Compound, Space group, Case, Method, Remark, Result, measured
Mo₃Ta₂W, "Cmm2, No. 35", -, hybrid DFT (HSE06), -, frequency of the lowest Γ-point optical mode (negative values denote imaginary frequencies) 68.86 cm^-1, -
Cu₂Zr₃, "I4/mmm, No. 139", P = 4 GPa, DFT-PBEsol, -, frequency of the lowest Γ-point optical mode (negative values denote imaginary frequencies) 110.1 cm^-1, -
KIrSe2, R-3m, -, PET-OMAD-S (machine-learned potential), -, formation energy -0.65 eV atom⁻¹, -
half-Heusler GePdZr, -, -, DFT-PBEsol, -, electron effective mass 0.68 m_0, -
CuLaO₂, "Pmma, No. 51", -, DFT (r2SCAN), -, calculated band-gap energy 0.51 eV, -
AgGaMn, "P6₃/mmc, No. 194", -, DFT-PBEsol, -, electronic DOS in a window of about ±0.2 eV centered on the Fermi energy 0.602 states/eV per atom; near-E_F spin polarization -43.61 %; highest spin magnetic moment among all atomic sites 3.473 μB, -
CaMn₂P₂, "P3̄m1, No. 164", "ε_[0001] = -1.5%, uniaxial", DFT (r2SCAN), without LO-TO splitting, maximum zone-center phonon frequency (no LO-TO splitting) 364 cm^-1, -
MnPd, "Cmmm, No. 65", -, DFT-PBEsol, not the ground state; without LO-TO splitting, maximum zone-center phonon frequency (no LO-TO splitting) 243 cm^-1, -
ClSbSr₄Te₂, "I4/mmm, No. 139", -1.2% biaxial strain parallel to (100), r2SCAN50, -, calculated E_g (direct) 3.680 eV, -
CdMg₂Sc₆Zn₃, "Cmmm, No. 65", -, r2SCAN+SOC, -, electronic DOS in a window of about ±0.4 eV centered on the Fermi energy 0.805 states/eV per atom, -
O₇Si₂SrZr, "C2, No. 5", -, DFT (r2SCAN), -, formation energy -3.33 eV atom⁻¹, -
zinc-blende CdSe, "F4̄3m, No. 216", -, DFT (r2SCAN), -, unit cell dimension a 6.138 angstrom; crystal density 5.497 g/cm^3; average nearest-neighbor distance ⟨d_NN⟩ 2.658 angstrom; d_min(Cd–first shell) 2.658 angstrom; longest Cd bond length in the first coordination shell 2.658 angstrom, "a = 6.05 Å (β (cubic)), density 5.74 g/cm³ (zincblende, 300 K)"
Al₅NbRuTi, "P4/mmm, No. 123", -, BEEF-vdW, -, formation energy -0.36 eV atom⁻¹, -
AsGa₄NP₂, "Cm, No. 8", +1.2% biaxial strain parallel to (001), GFN1-xTB (tight binding), -, E_strained − E_unstrained 2.208 meV atom⁻¹; average in-plane stress (tensile positive) 1.424 GPa, -
InGa5PAs5, P3m1, -, hybrid DFT (HSE06), -, formation energy -0.42 eV atom⁻¹, -
SrGaTlS4, P4/nbm, -, r2SCAN+D3(BJ)-ATM+SOC, -, electron effective mass 0.34 m_0, -